{"compound": "Hf5TiN5", "space_group": "C2/m", "system": "neutral N vacancy (site 1 of 3), 33-atom cell, from the pure elements", "method": "PET-OMat-S (machine-learned potential)", "formation energy [eV]": 3.1}